DFT results

[r2SCAN ΔSCF on r2SCAN+rVV10 geometries] hydroxylated (-111) surface of monoclinic HfO2 with 2.3 terminal and 2.3 bridging OH groups per nm², C atom (in C4H12N2Zr; bonded to 3 H and N; one of 4 alike) of the adsorbed product of the step O-H* + O-Zr(NMe2)3* → (O)2Zr(NMe2)2* + HNMe2 (earlier: Zr(NMe2)4 binds at O-H and loses NMe2 as HNMe2), coverage 0.76 per nm² (remark: not checked against measurements; the product may have lower forms): ΔEB C 1s relative to Zr(NMe2)4 in the gas phase, C with 3 H and N neighbours, averaged over 8 atoms = -0.40 eV, initial-state part of the C 1s shift (relative to C bonded to 3 H and N in gaseous Zr(NMe2)4, a mean over 8 such atoms) = 0.42 eV, relaxation (final-state) contribution to the C 1s core-level shift relative to C bonded to 3 H and N in gaseous Zr[N(CH3)2]4, mean over 8 such atoms = -0.82 eV
[r2SCAN+rVV10] clean (110) surface of tungsten, Si atom (bonded to 2 H and 2 I, and to 4 W of the surface) of intact adsorbed SiH2I2, coverage 0.88 per nm² (remark: at best metastable, as a reacted form is lower): Si-H bond distance = 1.69 Å, Si-I bond distance = 2.62 Å, shortest adsorbate–surface Si–W distance = 2.47 Å, longest Si–W bond length to the surface = 2.88 Å, z − z(top heavy atom of the adsorbate-free surface) = 1.8 Å
[rev-vdW-DF2//r2SCAN+rVV10] F-covered Nb(110) at a coverage of 13.0 F atoms/nm², starting from the clean surface, reaction F(g) → F(surface), 0.92 nm² cell (remark: r2SCAN+rVV10 missed its lab check): average reaction energy from zero to this coverage = -5.93 eV
[HSE06-D3(BJ)//r2SCAN+rVV10] Ge(110), with one F on each top Ge atom, etch step (*Ge)(*GeF)GeF2 + F(g) → (*Ge)GeF3 + *GeF• (F• breaking the Ge-Ge chain bond; once the site has reacted with 1 F2), 1.36 nm² cell (remark: not checked against measurements): energy of reaction, separated reactants to product = -3.04 eV, ΔE_rxn (separated reactants → product, most favourable site found) = -3.08 eV
[rev-vdW-DF2] hydroxylated monoclinic ZrO2(-111) with 4.5 bridging OH per nm², ordered monolayer of the aminosilane C22H49NSi (O-H* + R-SiMe2(NMe2) → O-SiMe2R* + HNMe2, R = octadecyl), 2.25 molecules per nm², 1 per cell (remark: this kind of calculation missed its lab check; such changes were mostly too negative; includes a rearrangement of the surface): Φ_coated − Φ_uncoated (step in E_vac at zero band bending) = 0.12 eV
[TASK on r2SCAN geometries] AlSb (F-43m) with C replacing 1.56% of the Al atoms (2.7×10²⁰ cm⁻³), periodic array of neutral dopants, at the undoped r2SCAN+rVV10 lattice, no spin-orbit coupling (remark: not checked against measurements): calculated center of gravity of the majority-spin in-gap impurity band relative to the valence-band maximum = 0.79 eV, calculated low-energy edge of the spin-majority impurity band (IB) in the forbidden gap, measured from the VB top = 0.50 eV, calculated energy above Ev of the top of the majority-spin impurity band in the band gap = 0.86 eV, occupied fraction of the impurity-derived majority-spin gap states = 94 %, degree of localisation on C of the majority-spin impurity band in the gap = 17 %, combined contribution of the sites adjacent to the C dopant to the spin-majority defect band in the gap = 51 %
[RPBE//rev-vdW-DF2] fragmentation SiCl2N(CH3)2(a) → N(CH3)2(a) + SiCl2(a) on (210)-oriented HfSi with silicon termination (axis convention b < c < a) (remark: not checked against measurements): reaction energy with each species adsorbed separately = 0.26 eV
[r2SCAN ΔSCF on r2SCAN+rVV10 geometries] hydroxylated α-Al2O3(0001), with 15.3 bridging OH per nm², Zr atom (in a molecule with no bond to the surface; bonded to 3 N and 5 C) of intact adsorbed ZrCp(NMe2)3, coverage 0.73 per nm² (remark: not checked against measurements; less sure for a transition metal in a compound): Zr 3d5/2 BE shift relative to Zr with 3 N and 5 C neighbors in free ZrCp(NMe2)3 molecules = -0.86 eV, initial-state part of the Zr 3d5/2 shift (relative to Zr bonded to 3 N and 5 C in gaseous ZrCp(NMe2)3) = -0.17 eV, final-state (screening) part of the Zr 3d5/2 shift (relative to Zr bonded to 3 N and 5 C in gaseous ZrCp(NMe2)3) = -0.69 eV
[HSE06 ΔSCF on r2SCAN+rVV10 geometries] silanol-terminated SiO2 (α-cristobalite, (101) face) with 4.9 single ≡Si–OH sites per nm², O atom (in C4H9O2Sb; bonded to C and Sb; accepting an H bond from O; one of 2 alike) of the adsorbed product of the step O-Sb(OEt)2* + H → O-Sb(OEt)(OCHMe)* + H2 (earlier: Sb(OEt)3 binds at O-H and loses OEt as EtOH), coverage 0.61 per nm² (remark: not checked against measurements; the product may have lower forms; less sure, as electrons probably drifted into a level that the hole pulls down): core-level O 1s binding-energy shift (relative to O bonded to C and Sb in gaseous Sb(OEt)3) = 0.21 eV
[HSE06 on r2SCAN geometries] In-Ga-Zn oxide (amorphous, 1:1:2 metal atomic ratio), O atom (bonded to 1 In and 2 Zn; 3.62 Å from the defect) at an O vacancy with one H 3.1 Å away (charge -1; as H on metal; the missing O was bonded to 1 In, 1 Ga and 2 Zn; the metals nearest to the vacant site are In at 1.7 Å, In at 2.1 Å, Zn at 2.2 Å, Ga at 2.7 Å and Zn at 3.2 Å) (remark: such values missed their lab check; a learned potential made the glass; metals trap two of the electrons, and in HSE06 such forms are almost never as stable as charge +1; includes a lasting rearrangement of the glass): electric quadrupole coupling constant C_Q of the O-17 nucleus = 5.12 MHz
[DFT-r2SCAN] bixbyite indium oxide, complex of a hydrogen interstitial and nitrogen incorporated on the oxygen sublattice, net spin 1 μB at charge +3 and 0 μB at charge +2, in a metastable form at charge +2 (remark: it has rearranged away from the named sites; one charge is never the lowest (negative U); the pair isn't bound at some charges; the host also self-traps holes; such barriers missed their lab check, and real ones can be far lower): classical hole trapping barrier from configuration-coordinate potential energy curves, defect charge +2 before capture = 0.09 eV, Marcus hole-capture barrier, q = +2 = 0.08 eV
[DFT-HSE06] N interstitial near the SiO2/Si3N4 interface, 1.3 Å into the amorphous Si3N4 from interface 1, bonded to 1 N + 1 Si at charge +1, bonded to 1 N + 2 Si at charge -1 (remark: one site in one model; shallow levels aren't counted): most stable defect charge state with the Fermi energy at the amorphous Si3N4 valence-band edge = 1 e, equilibrium charge state at EF = EC in a-Si3N4 = -1 e
[HSE06 on r2SCAN geometries] In-Ga-Zn oxide (amorphous, 2:1:2 metal atomic ratio), Ga atom (bonded to 4 O; 3.86 Å from the defect) at interstitial H (charge +1; as a hydroxyl; nearest metals Zn at 2.5 Å, Zn at 2.5 Å, Ga at 2.5 Å, In at 2.7 Å and In at 3.2 Å) (remark: such values missed their lab check; a learned potential made the glass): ⁷¹Ga NMR quadrupolar coupling parameter C_Q = 9.7 MHz
[DFT-r2SCAN] MgO (Fm-3m), Ar migration by the interstitial mechanism, path: the lowest for long-range travel, charge 0 (remark: a rival form or path lies close; not checked against measurements): activation energy for migration under hydrostatic strain, volume change -1.5% = 0.510 eV, activation energy for migration under hydrostatic strain, volume change +1.5% = 0.470 eV, lowest migration barrier over all orientations under -2% biaxial strain in the (001) plane = 0.052 eV, migration energy at -1% strain under uniaxial stress along [110], most favorable orientation = 0.407 eV, migration energy at +1% strain under uniaxial stress along [110], most favorable orientation = 0.273 eV
[ωB97M-V//ωB97X-D3(BJ)] gas-phase dissociation WHEt5⁺ (rearranged) → WEt5 + H⁺ (remark: not checked against measurements): ΔE_diss(0 K) = 10.07 eV
[RPBE ΔSCF on r2SCAN+rVV10 geometries] clean (010) face of orthorhombic NiSi (Pnma, shortest axis b), O atom (bonded to C, and to Si of the surface) of intact adsorbed dicobalt hexacarbonyl tert-butylacetylene, coverage 0.44 per nm² (remark: its lab check passed, but had no case like this; the thin slab distorts; the surface is metastable, as it has a lower form; partly dissociated, with a bond stretched by over 18%; a bond of the surface opens): EB(O 1s) (EF = 0, calibrated to one experimental line) = 532.31 eV
[TASK] H atom in an interstitial position near the boundary between orthorhombic Hf0.5Zr0.5O2(100) and amorphous SiO2, 6.4 Å into the amorphous SiO2 from interface 1, bonded to 1 O at charge +1, bonded to 1 Si at charge -1 (remark: one site in one model; its depth differs with its charge; the same calculation in HSE06 missed its lab check): E(+1/-1) − Ev, orthorhombic Hf0.5Zr0.5O2 = 3.62 eV
[PBEsol with a finer k-mesh on r2SCAN+rVV10 geometries] a shorted capacitor of wurtzite Al0.67Sc0.33N (0001) on Pt(111) and under Zr-ended ZrN(111), 8 cation planes thick, ordered alloy with zigzag chains of the rarer cation, fcc Pt and rock-salt ZrN strained to fit the film, abrupt single-domain model, polarized toward the top interface (remark: the same calculation in HSE06 missed its lab check; a band edge may be pinned at the Fermi level): electron injection barrier at the electrode from which the polarization points away = 1.38 eV, Schottky barrier for electrons ΦBn (P toward the contact) = 0.26 eV, depth of the valence-band maximum below the electrode Fermi level (P away from the interface) = 1.13 eV, Schottky barrier for holes ΦBp (P toward the contact) = 2.25 eV
[r2SCAN+rVV10] β-Si3N4(0001) with NH2 and NH coverages of 6.0 and 6.0 nm⁻², band of the antisymmetric B-H stretch of BH2 bonded to B and N (2 modes per cell) at the reacting site after the step N-H* + B2H6 → N-B2H5* + H2, 1.5 nm² cell (remark: such values missed their lab check in r2SCAN+rVV10; the product may have lower forms): mean harmonic wavenumber weighted by IR intensity = 2591 cm^-1, anharmonic frequency (Morse estimate) = 2491 cm^-1, harmonic vibrational frequency upon H-to-D isotopic substitution = 1938 cm^-1
[LAK on r2SCAN geometries] a-GaZnO (Ga:Zn = 1:2), O atom (bonded to 2 Ga and 2 Zn; 3.61 Å from the defect) at an O vacancy holding two H (charge +2; as one H on metal and a hydroxyl; the missing O was bonded to 1 Ga and 3 Zn; nearest metals Ga at 1.7 Å, Zn at 2.3 Å, Zn at 2.8 Å, Zn at 3.0 Å and Zn at 3.4 Å) (remark: such values missed their lab check; a learned potential made the glass): electric quadrupole coupling constant C_Q of the O-17 nucleus = 1.46 MHz
[optB88-vdW//rev-vdW-DF2] the reaction TiCpCl2* → TiCpCl* + Cl* on Si/Ti-terminated Ti5Si3(0001) (remark: the same calculation in rev-vdW-DF2 missed its lab check; the program warned about an electronic state; an adsorbate's ring lies on the surface, and has nearly left its metal): forward activation barrier from the adsorbed reactant = 0.37 eV
[rev-vdW-DF2] 1L-PtSe2 on polar 1L-CuGaP2Se6, √3×√3 on 1×1 cells, rotated by 30°, the polar layer strained to fit, the polar layer's dipole towards PtSe2, which lies on its side with the Cu (remark: not checked against measurements): E_CBM(PtSe2) − E_CBM(polar layer) = 0.101 eV, E_CBM(PtSe2) − E_vac(below the polar layer) = -4.874 eV
[r2SCAN-D4/SMD//B3LYP-D4 with no outer waters] aqueous conversion of [Ce(C6H6O7)(H2O)6]⁺ (capped square antiprismatic, doublet, ligand bound by 1 alcohol OH and 2 carboxyl O, protonated at carboxyl O and coordinated alcohol O) to [Ce(C6H6O7)(H2O)5]⁺ (dodecahedral, doublet, ligand bound by 1 alcohol OH and 2 carboxyl O, protonated at carboxyl O and coordinated alcohol O), balanced by liquid water; ligand, in any protonation state: citrate (remark: not checked against measurements; Ce's f orbital was held fixed, which can move it by several kJ/mol): standard Gibbs free energy change at 25 °C = -0.9 kJ/mol
[DFT-r2SCAN] O vacancy near the interface of SiO2 on Si-strained Si0.75Ge0.25(110), 3.5 Å into the amorphous SiO2 from interface 1, at a site bonded to 2 Si, Fermi level at the VBM of Si0.75Ge0.25, against O2 molecules (remark: one site in one model; not checked against measurements): E_form(q = 0) = 5.84 eV